Calculated properties

DFT (PBEsol) gives the hafnium niobium molybdenum nitride Hf<sub>3</sub>Nb<sub>2</sub>Mo<sub>3</sub>N<sub>8</sub> [Pm, #6] a volume of 10.7 Å^3/atom.

SevenNet-0 (machine-learned potential) predicts that tetragonal lead ruthenium tin oxide Pb₂RuSnO₆ [I4/m] has a frequency of the lowest Γ-point optical mode (negative values denote imaginary frequencies) of -109.2 cm^-1.

r2SCAN meta-GGA predicts that α-cristobalite-like CO<sub>2</sub> [P4<sub>1</sub>2<sub>1</sub>2, #92] (-3.6% biaxial (001) strain at constant perpendicular cell length) has a hole effective mass m<sub>h</sub>* harmonically averaged over directions of 1.362 m_0, a strain energy of 29.47 meV per atom and an average in-plane stress (tensile positive) of -17.07 GPa.

DFT (PBEsol) predicts that In3Ga2P5 [R3m] has a ΔE<sub>f</sub> of -0.25 eV/atom.

HSE06 hybrid DFT gives an isolated sheet of Se1 Te1 Zr1 an ionization potential (IP) of 6.30 eV.

DFT (PBE) gives an isolated sheet of aluminum iodide AlI<sub>3</sub> (+3% equibiaxial in-plane strain) an ionization potential (IP) of 6.41 eV.

GW (G0W0@PBEsol) predicts that the potassium bismuth niobium oxide K<sub>2</sub>BiNbO<sub>6</sub> [Fm-3m, #225] (cell parameters taken from K<sub>2</sub>TaNbO<sub>6</sub>) has a calculated minimum direct band gap of 2.184 eV.

DFT-LDA gives the rubidium fluoride RbF [Fm-3m, #225] (+2% uniaxial deformation along [110]) a frequency of the lowest Γ-point optical mode (negative values denote imaginary frequencies) of 166.8 cm^-1, a mean clamped-ion dielectric constant of 2.224 and a directionally averaged long-wavelength refractive index of 1.492. As measured, unstrained RbF (Fm-3m) has an electronic permittivity of 1.93 (square of refractive index). As measured, unstrained RbF (cubic, Fm-3m) has a refractive index of 1.396 (at 589 nm).

SevenNet-0+D3(BJ) (machine-learned potential) gives ordered SbTe<sub>0.5</sub>Se<sub>0.5</sub> [P3m1, #156] a ΔE<sub>f</sub> of -0.19 eV/atom.

DFT (PBEsol) gives an isolated sheet of ordered AlSe<sub>0.5</sub>S<sub>0.5</sub> (+6% equibiaxial in-plane strain) an ionization potential (IP) of 5.75 eV.

r2SCAN meta-GGA predicts that Cd1 O10 P2 V2 [Fdd2, #43] has a maximum site-projected spin moment of 1.080 μ_B.

DFT (PBEsol) predicts that Hf4S5Se3 [Cm] has a density of 6.682 g/cm^3, a mean distance to the closest neighbouring atom of 2.558 angstrom, a lattice parameter a of 12.55 angstrom, a cell parameter along the b axis of 7.390 angstrom, a unit-cell edge length c of 7.256 angstrom and a conventional-cell β of 124.8 degrees.